Simulation summary

According to DFT-LDA, rock salt-type GaN:Be,Hf (16.7% Be, 16.7% Hf, relative to all cations) (zero external stress, random alloy modelled by one Ga32Be8Hf8N48 SQS) (remark: the same calculation in r2SCAN+rVV10 missed its lab check) has a ΔE relative to wurtzite of 534.4 meV per formula unit.